DFT results

[GFN1-xTB (tight binding)] NbSi7C8 (P3m1): N(E) within ~0.4 eV of E_F = 0.194 states/eV per atom
[r2SCAN] Co3Ni4Ge4 (P3m1), +1% biaxial strain in the (11-20) plane: N(E) within ~0.4 eV of E_F = 0.820 states/eV per atom
[r2SCAN] Co3S4 (Fd-3m), +2% biaxial strain in the (001) plane: N(E) within ~0.4 eV of E_F = 0.660 states/eV per atom
[PBE+D3(BJ)] TaW3S7Se (P3m1), -3% biaxial strain in the (0001) plane: N(E) within ~0.4 eV of E_F = 0.183 states/eV per atom, strain energy per atom = 31.19 meV atom⁻¹, ⟨σ_∥⟩ (tension positive) = -9.491 GPa
[PBE] Zr2Nb6C3N5 (P3m1), -3% biaxial strain in the (0001) plane: N(E) within ~0.4 eV of E_F = 0.488 states/eV per atom, ⟨σ_∥⟩ (tension positive) = -16.67 GPa
[PBEsol] La11Ni4In9 (Cmmm), shear strain of +3.38% between the [001] and [010] directions: N(E) within ~0.4 eV of E_F = 0.740 states/eV per atom, strain energy per atom = 3.582 meV atom⁻¹, shearing stress = 1.290 GPa
[MS2] TaNSe (P21/c): N(E) within ~0.4 eV of E_F = 0.128 states/eV per atom
[optB88-vdW] HfZr2N3 (C2/m), shear strain of +6.75% between the [100] and [010] directions: N(E) within ~0.4 eV of E_F = 0.306 states/eV per atom